Computed values

[GGA-PBEsol] WCr2Si6 (space group C222), (001) surface, 12.8 Å film (remark: doubtful): specific surface energy = 2.14 J/m2
[MACE-MPA-0 (machine-learned potential)] α-quartz SiO2, (0001) surface plane, 5.5-Å-thick slab: specific surface energy = 2.20 J/m2; vs experiment: SiO2 (quartz, P3121): mean surface energy = 0.78 J/m² (powder)